Simulation summary

According to r²SCAN, the recoil ejection of Cl from the surface of bare amorphous HfO2 plus 0.8 HCl/nm² (momentum imparted along the outward normal to the topmost atom, Cl, held to the surface by 1 Cl-Hf bond, 1.19 nm² surface cell at 0 K) (remark: a learned potential made the glass) has a Cl–Hf internuclear separation for the bond holding it to the surface before the recoil is applied of 2.38 Å, a net Bader charge of the kicked chlorine atom prior to recoil of -0.67 e and an average net atomic charge (Bader) per Hf atom bonded to it before the recoil is applied of 2.59 e.